HSEsol predicts that ordered InP0.25As0.75 [Cmm2] has a computed VBM–CBM gap of 0.27 eV. DFT-PBE predicts that lutetium cobalt ruthenium boride (Lu2CoRu5B4) [Cmmm] ((010) in-plane biaxial strain of +2%, no out-of-plane cell relaxation) has an electronic DOS in a window of about ±0.4 eV centered on the Fermi energy of 0.679 states/eV per atom.